DFT results

RPBE//r2SCAN+rVV10 predicts that the removal of one surface atom as SiF2(g) on Si(100) slab with HF uptake of 3.4 molecules per square nanometre, built from the bare p(2×2) surface with buckled dimers (1.18 nm² slab cell) (remark: not checked against measurements; an upper bound) has a removal energy at the easiest site found, with any ligands taken from the surface of 4.29 eV.